- a-GaZnO (Ga:Zn = 1:2), 10 non-hydroxyl O atoms (those within 4 Å of the defect) at interstitial H (charge -1; as a hydroxyl; nearest metals Ga at 2.5 Å, Zn at 2.6 Å, Ga at 2.7 Å, Zn at 2.7 Å and Zn at 2.7 Å): DFT-r2SCAN (remark: not checked against measurements; a learned potential made the glass; metals trap two of the electrons, and in HSE06 such forms are almost never as stable as charge +1; without the cell's charged background, about 0.2 eV higher per unit of positive charge) mean initial-state O 1s binding-energy shift (relative to the same atoms without the defect) -0.07 eV
- wurtzite GaN alloyed with Gd at 33.3% of the cation sites, ε = +1% (biaxial), (0001) film, Ga₃₂Gd₁₆N₄₈ SQS supercell, collective wurtzite-to-wurtzite inversion via the layered-hexagonal geometry: DFT-r2SCAN (remark: not checked against measurements) switching barrier 311.0 meV per formula unit, energy of the reversed state relative to the start, with the dopants left in place 0.5 meV per formula unit
- third transition state in the aqueous cleavage of the Si-O bond of SiF3-OAl(OH)3⁻ (a cluster model of a silicate of Al) by water, 3 further explicit waters, in pure water, associative path; at this point: H transfer: B3LYP-D4/C-PCM Si-O distance (bond to the leaving group) 1.680 Å, magnitude of the imaginary frequency 600 cm-1
- gaseous NiCl2(PH3), name: dichloro(phosphine)nickel: G0W0@ωB97X-D3(BJ)//ωB97X-D3(BJ) (remark: not checked against measurements) binding energy of occupied level 19 (counted from the highest, with levels of like energy grouped) 14.7 eV, binding energy of occupied level 20 (counted from the highest, with levels of like energy grouped) 14.9 eV, binding energy of occupied level 21 (counted from the highest, with levels of like energy grouped) 15.5 eV, binding energy of occupied level 22 (counted from the highest, with levels of like energy grouped) 15.6 eV, binding energy of occupied level 23 (counted from the highest, with levels of like energy grouped) 15.6 eV, binding energy of occupied level 24 (counted from the highest, with levels of like energy grouped) 15.6 eV